- aqueous cleavage of the Si-H bond of Si(SiH3)(CH3)(OH)-H (a cluster model of silicon with carbon) by HF, 3 extra explicit H2O, [etchant] = 1 M, associative pathway: LC-ωPBE-D3(BJ)/SMD//B3LYP-D4 (remark: this method missed its lab check) Gibbs free energy of association of the separated reactants into the reactant complex at 25 °C 20.8 kJ/mol, ΔG_IM relative to the sum of the isolated reactants (adduct intermediate, T = 25 °C) 69.4 kJ/mol, ΔG(TS2, Si–H cleavage + H transfer) vs. separated reactants at 25 °C 74.5 kJ/mol, free energy of the product complex with respect to the isolated reactants at 25 °C -74.6 kJ/mol
- reaction of HF with Si(OH)3–SnH3 (model compound for SiGeSn) that cleaves the Si–Sn linkage in aqueous solution, 3 extra explicit H2O, [etchant] = 1 M, associative pathway: LC-ωPBE-D3(BJ)/SMD//B3LYP-D4 (remark: this method missed its lab check) Gibbs free energy of association of the separated reactants into the reactant complex at 25 °C 20.1 kJ/mol, G_rel of the Si–F bond-forming, H-transfer transition state TS1 (25 °C, zero at separated reactants) 55.6 kJ/mol, free-energy difference at 25 °C (first intermediate, an adduct, minus separated reactants) 40.8 kJ/mol, relative free energy of TS2 at 25 °C (Si-Sn cleavage, separated reactants taken as zero) 55.9 kJ/mol, Gibbs energy of the 2nd intermediate with respect to the infinitely separated reactants at 25 °C (bond ruptured, new group attached to the centre) 28.9 kJ/mol, Gibbs free energy of TS3 (H transfer) relative to the separated reactants at 25 °C 25.2 kJ/mol
- reaction in which OH⁻ cleaves the B–F bond of [B(OH)3-F]⁻ dissolved in water, explicit solvation by 3 extra waters, 1 molar etchant, dissociative channel: LC-ωPBE-D3(BJ)/SMD//B3LYP-D4 (remark: this method missed its lab check; continuum solvation is poor at so high a charge) Gibbs free energy of association of the separated reactants into the reactant complex at 25 °C 43.8 kJ/mol, Gibbs energy of the first transition state relative to the separated reactants (B-F breaks, 25 °C) 59.4 kJ/mol, Gibbs energy of the reaction intermediate referenced to the infinitely separated reactants (after bond scission, with no group in its place, 25 °C) 27.9 kJ/mol, ΔG(separated reactants → TS2) for B–O bond formation with transfer of H at 25 °C 66.2 kJ/mol, free energy of the product complex with respect to the isolated reactants at 25 °C 5.3 kJ/mol
- aqueous-phase hydrolysis of the In-As linkage by water in the InCl2(H2O)-AsH2 cluster representing InAs, +3 explicit H2O, pure H2O, hydrolysis: r²SCAN-D4/SMD//B3LYP-D4 (remark: this method missed its lab check; includes the metal's uptake of water; the metal may hold too few waters) Gibbs free energy of association of the separated reactants into the reactant complex at 25 °C 1.7 kJ/mol, Gibbs energy at 25 °C of the hydrogen-transfer transition state TS1 with respect to the infinitely separated reactants 73.1 kJ/mol, Gibbs free energy of the intermediate (bond intact, no new ligand other than water on the metal) relative to the separated reactants at 25 °C 34.7 kJ/mol, relative free energy of TS2 at 25 °C (In-As cleavage, separated reactants taken as zero) 47.3 kJ/mol, free energy of the product complex with respect to the isolated reactants at 25 °C 42.9 kJ/mol
- the aqueous cleavage of the P-O bond of PO(OH)2-OPO(OH)2 (a cluster model of phosphosilicate glass) by water, 3 further explicit waters, in pure water, direct path with no adduct: ωB97M-V/SMD//B3LYP-D4 (remark: this method missed its lab check) Gibbs free energy of association of the separated reactants into the reactant complex at 25 °C -39.1 kJ/mol, ΔG‡ relative to separated reactants (P-O forming, P-O breaking, 3 H transfers, 25 °C) 64.3 kJ/mol, free energy of the product complex with respect to the isolated reactants at 25 °C -63.0 kJ/mol
- cleavage of the Si-N bond in Si(NH2)2(OH)-NHSiH3 (Si3N4 cluster model) by aqueous HF in the presence of H3PO4, extra explicit H2O: 3, etchant: 1 mol/L, preassociated, mechanism: associative: LC-ωPBE-D3(BJ)/SMD//B3LYP-D4 (remark: this method missed its lab check) Gibbs free energy of association of the separated reactants into the reactant complex at 25 °C -0.7 kJ/mol, free-energy difference at 25 °C (first intermediate, an adduct, minus separated reactants) -80.2 kJ/mol, G_rel(TS2) at 25 °C (Si–O bond making, isolated reactants = 0) -50.4 kJ/mol, G_rel of intermediate 2 (adduct, 25 °C, reference: reactants at infinite separation) -69.0 kJ/mol, G(INT3, adduct) − G(separated reactants) at 25 °C -109.8 kJ/mol, relative Gibbs energy of TS4 (Si-N bond breaking, 25 °C, separated reactants set to zero) -78.9 kJ/mol
- the aqueous cleavage of the Si-N bond of Si(CH3)(OH)2-NHSiH3 (a cluster model of SiCN) by OH⁻, 3 further explicit waters, etchant at 1 mol/L, associative path: ωB97M-V/SMD//B3LYP-D4 (remark: this method missed its lab check) Gibbs free energy of association of the separated reactants into the reactant complex at 25 °C 8.2 kJ/mol, ΔG‡(TS1) vs. separated reactants (Si–O formation, 25 °C) 52.9 kJ/mol, ΔG_IM relative to the sum of the isolated reactants (adduct intermediate, T = 25 °C) 36.8 kJ/mol, ΔG(separated reactants → TS2) for Si–N bond cleavage with transfer of hydrogen at 25 °C 67.7 kJ/mol, free energy of the product complex with respect to the isolated reactants at 25 °C -34.0 kJ/mol
- aqueous cleavage of the Si-Si bond of SiH(OH)-SiH2 in the ring SiH(OH)(SiH2)3 (a cluster model of amorphous silicon) by OH⁻, 3 extra explicit H2O, [etchant] = 1 M, associative pathway: r²SCAN-D4/SMD//B3LYP-D4 (remark: this method missed its lab check) Gibbs free energy of association of the separated reactants into the reactant complex at 25 °C -22.0 kJ/mol, ΔG‡(TS1) vs. separated reactants (Si–O formation, 25 °C) 30.6 kJ/mol, free-energy difference at 25 °C (first intermediate, an adduct, minus separated reactants) -8.1 kJ/mol, ΔG‡ of TS2 (Si–Si scission, 25 °C) measured from the separated reactants -3.7 kJ/mol, Gibbs energy of the 2nd intermediate with respect to the infinitely separated reactants at 25 °C (bond ruptured, new group attached to the centre) -62.8 kJ/mol, free energy at 25 °C of the third activated complex (2 hydrogen transfers) with the separated reactants taken as zero -56.3 kJ/mol
- Si(NH2)2F-NHSiH3 + HF reaction in water (Si–N bond breaking, silicon nitride cluster model), 1 further explicit water, etchant at 1 mol/L, associative path: ωB97M-V/SMD//B3LYP-D4 (remark: this method missed its lab check) Gibbs free energy of association of the separated reactants into the reactant complex at 25 °C 21.1 kJ/mol, ΔG‡(TS1) vs. separated reactants (Si–F formation, 25 °C) 31.4 kJ/mol, free-energy difference at 25 °C (first intermediate, an adduct, minus separated reactants) -55.2 kJ/mol, TS2 free energy vs. free reactants (2 H transfers, 25 °C) 29.4 kJ/mol, G_rel of intermediate 2 (adduct, 25 °C, reference: reactants at infinite separation) -19.6 kJ/mol, G(TS3, Si-N breaking) − ΣG(isolated reactants) at 25 °C -17.7 kJ/mol
- aqueous reaction Ge(OH)3-OH + HF (Ge-O bond cleavage), 3 extra explicit H2O, [etchant] = 1 M, associative pathway: ωB97M-V/C-PCM//B3LYP-D4 (remark: this method missed its lab check) Gibbs free energy of association of the separated reactants into the reactant complex at 25 °C 21.3 kJ/mol, free energy of activation from the separated reactants to the first transition state at 25 °C (Ge–F bond formation with 2 hydrogen transfers) 40.8 kJ/mol, free-energy difference at 25 °C (first intermediate, an adduct, minus separated reactants) 15.6 kJ/mol, G_rel of intermediate 2 (adduct, 25 °C, reference: reactants at infinite separation) 2.0 kJ/mol, G(INT3, adduct) − G(separated reactants) at 25 °C -4.2 kJ/mol, G(TS3, Ge-O breaking) − ΣG(isolated reactants) at 25 °C 10.8 kJ/mol
- reaction in which H2O2 in water oxidizes the silicon–tin bond of the SiGeSn model cluster SiH2(OH)-SnH3, 3 additional explicit water molecules, 1 M etchant, stepwise oxidation: r²SCAN-D4/SMD//B3LYP-D4 (remark: this method missed its lab check) Gibbs free energy of association of the separated reactants into the reactant complex at 25 °C 17.8 kJ/mol, TS1 Gibbs energy at 25 °C referenced to the separated reactants (silicon–oxygen bond formation, silicon–tin bond cleavage and hydrogen transfer) 45.0 kJ/mol, G(intermediate) − G(separated reactants) at 25 °C (bond broken, new group on the center) 37.1 kJ/mol, Gibbs energy of the second transition state relative to the separated reactants (Sn-O forms, O-O breaks and H transfer, 25 °C) 49.0 kJ/mol, free energy of the product complex with respect to the isolated reactants at 25 °C -440.4 kJ/mol
- Si–H bond-breaking reaction of SiF3-H with water in the aqueous phase, +3 explicit H2O, pure H2O, associative: ωB97M-V/C-PCM//B3LYP-D4 (remark: this method missed its lab check) Gibbs free energy of association of the separated reactants into the reactant complex at 25 °C 29.1 kJ/mol, free-energy difference at 25 °C (first intermediate, an adduct, minus separated reactants) 13.4 kJ/mol, G_rel of intermediate 2 (adduct, 25 °C, reference: reactants at infinite separation) 23.4 kJ/mol, Gibbs energy of the third transition state relative to the separated reactants (Si-H breaks and 2 H transfers, 25 °C) 70.5 kJ/mol, free energy of the product complex with respect to the isolated reactants at 25 °C -60.2 kJ/mol
- reaction of the silicon oxynitride model cluster Si(NH2)3-OSiH3 with HF in water to break the Si–O bond, 3 extra explicit H2O, [etchant] = 1 M, associative pathway: r²SCAN-D4/SMD//B3LYP-D4 (remark: this method missed its lab check) Gibbs free energy of association of the separated reactants into the reactant complex at 25 °C 0.2 kJ/mol, G_rel of the Si–O bond-forming, H-transfer transition state TS1 (25 °C, zero at separated reactants) 25.3 kJ/mol, free-energy difference at 25 °C (first intermediate, an adduct, minus separated reactants) -14.6 kJ/mol, TS2 free energy vs. free reactants (2 H transfers, 25 °C) -21.5 kJ/mol, G_rel of intermediate 2 (adduct, 25 °C, reference: reactants at infinite separation) -66.6 kJ/mol, Gibbs energy of the third activated complex (Si-F bond forming) minus the summed Gibbs energies of the individual reactants at 25 °C -19.6 kJ/mol
- Si-N bond breaking by H2O (NH3-assisted, aqueous, Si3N4 cluster model Si(NH2)3-N(SiH3)2), 3 extra explicit H2O, [etchant] = 1 M, associative pathway: r²SCAN-D4/SMD//B3LYP-D4 (remark: this method missed its lab check) Gibbs free energy of association of the separated reactants into the reactant complex at 25 °C 15.7 kJ/mol, G_rel of the Si–O bond-forming, H-transfer transition state TS1 (25 °C, zero at separated reactants) 51.5 kJ/mol, free-energy difference at 25 °C (first intermediate, an adduct, minus separated reactants) 51.5 kJ/mol, G(TS2) − G(separated reactants) for H transfer at 25 °C 48.7 kJ/mol, G_rel of intermediate 2 (adduct, 25 °C, reference: reactants at infinite separation) 3.7 kJ/mol, G(INT3, adduct) − G(separated reactants) at 25 °C 27.2 kJ/mol
- reaction of HF with SiF3–SnH3 (model compound for SiGeSn) that cleaves the Si–Sn linkage in aqueous solution, 3 extra explicit H2O, [etchant] = 1 M, associative pathway: ωB97M-V/SMD//B3LYP-D4 (remark: this method missed its lab check) Gibbs free energy of association of the separated reactants into the reactant complex at 25 °C 29.0 kJ/mol, free energy of activation from the separated reactants to the first transition state at 25 °C (Si–F bond formation with 2 hydrogen transfers) 35.1 kJ/mol, free-energy difference at 25 °C (first intermediate, an adduct, minus separated reactants) 5.0 kJ/mol, relative free energy of TS2 at 25 °C (Si-Sn cleavage, separated reactants taken as zero) 59.6 kJ/mol, Gibbs energy of the 2nd intermediate with respect to the infinitely separated reactants at 25 °C (bond ruptured, new group attached to the centre) 48.3 kJ/mol, Gibbs free energy of intermediate 3 (bond cleaved, new group on the central atom) relative to the separated reactants at 25 °C 42.9 kJ/mol
- rupture of the silicon–oxygen bond of the low-k organosilicate model compound Si(CH3)(OH)2-OSiH3 by the HF2⁻ anion in an aqueous medium, 3 extra explicit H2O, [etchant] = 1 M, associative pathway: DLPNO-CCSD(T)/CBS//B3LYP-D4 plus ωB97M-V/SMD solvation (remark: this method missed its lab check) Gibbs free energy of association of the separated reactants into the reactant complex at 25 °C 15.8 kJ/mol, G_rel of the Si–F bond-forming, H-transfer transition state TS1 (25 °C, zero at separated reactants) 67.1 kJ/mol, ΔG_IM relative to the sum of the isolated reactants (adduct intermediate, T = 25 °C) 47.0 kJ/mol, ΔG(separated reactants → TS2) for Si–O bond cleavage with transfer of hydrogen at 25 °C 54.9 kJ/mol, free energy of the product complex with respect to the isolated reactants at 25 °C 10.9 kJ/mol